Formula & Case & Method & Remark & Result \\
\hline
reaction WF6(g) + Si2H6(g) → W(SiH3)F5(g) + SiH3F(g) & - & r2SCAN-D4//ωB97X-D3(BJ) & not checked against measurements & reaction enthalpy at 298 K 55.4 kJ/mol \\
gas-phase abstraction reaction of RhCl(PF3)2 with SiCl3 to give Rh(PF3)2 and SiCl4 & - & CCSD(T)//ωB97X-D3(BJ) & the same calculation in ωB97M-V missed its lab check on transition metals' reaction enthalpies & reaction enthalpy at 298 K -89.8 kJ/mol \\
gas-phase reaction Ta((CH3)3CN)(N(CH3)2)3 → Ta((CH3)3CN)(N(CH3)2)2 + N(CH3)2 & - & r2SCAN+rVV10//PBE0-D3(BJ) & not checked against measurements & reaction enthalpy at 298 K 360.7 kJ/mol \\
gas-phase reaction Nb(OEt)5 → Nb(OH)(OEt)4 + C2H4 & - & PBE0-D3(BJ) & not checked against measurements & reaction enthalpy at 298 K 73.0 kJ/mol; reaction entropy at 298 K and 1 bar 165 J/(mol K) \\
the gas-phase reaction La(OtBu)3 + NH3 → La(NH2)(OtBu)2 + tBuOH & - & ωB97M(2)//PBE0-D3(BJ) & not checked against measurements & reaction enthalpy at 298 K 92.8 kJ/mol \\
gas-phase reaction SiCl3N(CH3)2 → SiCl3N(CH2)(CH3) + H & - & CCSD(T)//PBE0-D3(BJ) & not checked against measurements & reaction enthalpy at 298 K 393.1 kJ/mol \\
bimolecular gas-phase exchange SiCl(CH3)3 + BH3 → SiH(CH3)3 + BH2Cl & - & r2SCAN-D4//ωB97X-D3(BJ) & not checked against measurements & reaction enthalpy at 298 K 13.1 kJ/mol \\
reaction of TiF4 with H2O2 to form Ti(OOH)F3 and HF in the gas phase & - & PW6B95-D3(BJ)//ωB97X-D3(BJ) & the same calculation in ωB97M-V missed its lab check on transition metals' reaction enthalpies & reaction enthalpy at 298 K 21.1 kJ/mol \\
the gas-phase abstraction Ir(acac)(CO)2 + OH → Ir(CH3C(O)CHC(CH2)O)(CO)2 + H2O & acac: acetylacetonate & PW6B95-D3(BJ)//ωB97X-D3(BJ) & the same calculation in ωB97M-V missed its lab check on transition metals' reaction enthalpies & reaction enthalpy at 298 K -99.8 kJ/mol \\
gas-phase reaction Hf(NEt2)4 → HfH(NEt2)3 + EtN=CHMe & - & PBE0-D3(BJ) & not checked against measurements & reaction enthalpy at 298 K 169.8 kJ/mol; reaction entropy at 298 K and 1 bar 194 J/(mol K) \\
gas-phase reaction Te(OtBu)2 + NH3 → Te(NH2)(OtBu) + tBuOH & - & ωB97M-V//PBE0-D3(BJ) & not checked against measurements & reaction enthalpy at 298 K 9.5 kJ/mol; Gibbs energy of reaction at 298 K and 1 bar -3 kJ/mol; Gibbs energy of reaction at 500 K and 1 bar -13 kJ/mol; Gibbs energy of reaction at 700 K and 1 bar -23 kJ/mol \\
the gas-phase reaction CoCp(chd) + NH3 → Co(NH2)(chd) + CpH & chd: 1,3-cyclohexadiene & PBE0-D3(BJ) & not checked against measurements; a ground state's spin is unsure & reaction enthalpy at 298 K 164.1 kJ/mol; reaction entropy at 298 K and 1 bar 63 J/(mol K) \\
reaction of CrO2Cl2 with HCOOH to form CrO2(HCOO)Cl and HCl in the gas phase & - & CCSD(T)//ωB97X-D3(BJ) & the same calculation in ωB97M-V missed its lab check on transition metals' reaction enthalpies & reaction enthalpy at 298 K 31.4 kJ/mol \\
gas-phase abstraction Ru(PhEt)(chd) + OH → Ru(cyclo[C(CH2CH2)CHCHCHCHCH])(chd) + H2O & PhEt: ethylbenzene, chd: 1,3-cyclohexadiene & PBE0-D3(BJ)//ωB97X-D3(BJ) & the same calculation in ωB97M-V missed its lab check on transition metals' reaction enthalpies & reaction enthalpy at 298 K -69.9 kJ/mol \\
gas-phase reaction TeH(SiMe3) → Te + SiHMe3 & - & r2SCAN-D4//PBE0-D3(BJ) & not checked against measurements; spin-orbit coupling is treated only roughly & reaction enthalpy at 298 K 171.1 kJ/mol \\
the gas-phase reaction SeBr2 + NH3 → SeBr(NH2) + HBr & - & PBE0-D3(BJ) & not checked against measurements & reaction enthalpy at 298 K 30.1 kJ/mol; reaction entropy at 298 K and 1 bar -4 J/(mol K) \\
insertion reaction IrCl(CO)3 + SiH2 → Ir(SiH2Cl)(CO)3 in the gas phase & - & CCSD(T)//ωB97X-D3(BJ) & the same calculation in ωB97M-V missed its lab check on transition metals' reaction enthalpies & reaction enthalpy at 298 K -278.3 kJ/mol \\
reaction of WCl5 with HI to form WCl4I and HCl in the gas phase & - & r2SCAN-D4//ωB97X-D3(BJ) & the same calculation in ωB97M-V missed its lab check on transition metals' reaction enthalpies; strong spin-orbit coupling is left out & reaction enthalpy at 298 K -1.5 kJ/mol \\
gas-phase reaction Al(iPr-amd)I2 → Al(iPr-amd)I + I & iPr-amd: N,N'-diisopropylacetamidinate & rev-vdW-DF2//PBE0-D3(BJ) & not checked against measurements & reaction enthalpy at 298 K 341.7 kJ/mol \\
gas-phase reaction RuO4 + Si(NH2)(OSiH3)3 → RuO3(NHSi(OSiH3)3)(OH) & second reactant: a molecular model of an amino group on oxide; surface modeled: silicon oxynitride & PW6B95-D3(BJ)//ωB97X-D3(BJ) & not checked against measurements; a species has a lower, rearranged form & reaction enthalpy at 298 K 86.4 kJ/mol \\
the gas-phase reaction Si(iPr)Cl3 → SiHCl3 + propene & - & PBE0-D3(BJ) & not checked against measurements & reaction enthalpy at 298 K 147.9 kJ/mol; reaction entropy at 298 K and 1 bar 169 J/(mol K) \\
gas-phase reaction Se(OEt)2 → SeH(OEt) + MeCHO & - & CCSD(T)//PBE0-D3(BJ) & not checked against measurements & reaction enthalpy at 298 K 15.7 kJ/mol \\
the gas-phase reaction Al(hfac)(CH3)2 → Al(CH3)2 + hfac & hfac: hexafluoroacetylacetonate & optB88-vdW//PBE0-D3(BJ) & not checked against measurements & reaction enthalpy at 298 K 563.8 kJ/mol \\
the gas-phase reaction BHF2 → BF2 + H & - & ωB97M(2)//PBE0-D3(BJ) & not checked against measurements & reaction enthalpy at 298 K 454.3 kJ/mol \\
the gas-phase reaction Ru(Me-amd)2(CO)2 → RuH(Me-amd)(CO)2 + CH3NC(CH3)NCH2 & Me-amd: N,N'-dimethylacetamidinate & ωB97M-V//PBE0-D3(BJ) & not checked against measurements & reaction enthalpy at 298 K 190.7 kJ/mol \\
gas-phase reaction Zr(CH3)2Cp2 → ZrCp2 + C2H6 & - & optB88-vdW//PBE0-D3(BJ) & not checked against measurements & reaction enthalpy at 298 K 173.2 kJ/mol \\
reaction NbI5(g) + SiH4(g) → Nb(SiH3)I4(g) + HI(g) & - & PBE0-D3(BJ)//ωB97X-D3(BJ) & not checked against measurements & reaction enthalpy at 298 K 75.8 kJ/mol \\
gas-phase reaction SiH2I2 → SiH2I + I & - & rev-vdW-DF2//PBE0-D3(BJ) & not checked against measurements & reaction enthalpy at 298 K 285.2 kJ/mol \\
the gas-phase reaction SiI3N(C(CH3)(NCH(CH3)2))(CH(CH3)2) → CH3CH(CH3)NC(CH3)NC(CH3)CH3 + SiHI3 & - & RPBE//PBE0-D3(BJ) & not checked against measurements & reaction enthalpy at 298 K 73.7 kJ/mol \\
the gas-phase reaction HfCp2(OiPr)2 → HfCp2H(OiPr) + Me2CO & - & r2SCAN-D4//PBE0-D3(BJ) & not checked against measurements & reaction enthalpy at 298 K 175.6 kJ/mol \\
the gas-phase reaction Si(CH3)3(OCH3) + Si(OH)(OSiH3)3 → Si(OH)(CH3)3 + Si(OCH3)(OSiH3)3 & second reactant: a molecular model of a lone silanol; surface modeled: silica & PBE0-D3(BJ)//ωB97X-D3(BJ) & not checked against measurements & reaction enthalpy at 298 K -1.1 kJ/mol \\
gas-phase ligand exchange Ru(EtCp)(dmpd) + Al(CH3)3 → Ru(EtCp)(CH3) + Al(dmpd)(CH3)2 & dmpd: 2,4-dimethylpentadienyl & PW6B95-D3(BJ)//ωB97X-D3(BJ) & not checked against measurements & reaction enthalpy at 298 K 261.6 kJ/mol \\